First-principles data

When the (100) surface of CsCuCoS2 (I-4m2) (5.7 Å film) is calculated with PBEsol, the surface energy is 0.42 J/m².
When a (100) slab of Ti4TaN4 (I4/m) (slab thickness = 10.0 Å) is calculated with WC, the work function is 2.66 eV.
When MnBiO4 (I41/amd) is calculated with PBEsol+DMFT, the largest lasting moment of a d shell in the paramagnet is 1.837 μB and the largest instantaneous moment of a d shell is 2.329 μB.
When δ-platinum dibismuthide is calculated with r2SCAN+SOC (remark: doubtful: it includes the strain energy of another functional's geometry), the formation energy is -0.20 eV per atom.
We ran PBEsol on a (11-20) slab of ScTlGeBr6 (P312) (slab thickness = 10.5 Å) and found that its calculated smallest direct gap is 2.572 eV.
We ran r2SCAN+SOC on the (100) surface of TaP (I41md) (9.9 Å film) (remark: doubtful: it includes the strain energy of another functional's geometry) and found that its surface energy is 2.91 J/m².
We ran r2SCAN+rVV10 on a neutral vacancy on the Cu sublattice (VCu) (next to 4 Al, 6 Cu and 2 Ti) in TiCu2Al (P2/m) (36-site supercell, all Δμ = 0 relative to the elemental phases) (remark: doubtful: it includes the strain energy of another functional's geometry) and found that its formation energy is 0.64 eV.
When a substitutional Nb impurity at the Ti site (NbTi) in A15 Ti3Ir (Pm-3n) (substituted fraction x = 1/24) is calculated with PBEsol, the density of states within about 0.4 eV of the Fermi level is 1.262 states/eV per atom.